Computed values

With optB88-vdW, we obtain for TiInSeS (#160) (on the lattice of ZrInSeS) a theoretical electronic band gap of 0.0 eV.
With DFT (r2SCAN), we obtain for Ti3N (#65) a theoretical electronic band gap of 0.0 eV.
Calculations on Zn3CdO2S2 (#5) (+3% biaxial strain in the (001) plane, other dimensions held) with GW (G₀W₀@HSE06) yield a theoretical electronic band gap of 2.4 eV.
Calculations on MgSc2GeO6 (#164) (+1.6% biaxial strain in the (0001) plane, other dimensions held) with hybrid DFT (HSE06) yield a theoretical electronic band gap of 0.3 eV.
With hybrid DFT (HSE06), we obtain for Ag2CuGeS4 (#82) a theoretical electronic band gap of 0.0 eV.
Calculations on Li5InO4 (P2/m) with evGW0@r²SCAN yield a theoretical electronic band gap of 6.0 eV.
With hybrid DFT (HSE06), we obtain for Au2AgZn (#99) a theoretical electronic band gap of 0.0 eV.
Calculations on Nb3Cu2 (I4/mmm) with vdW-DF-cx yield a theoretical electronic band gap of 0.0 eV.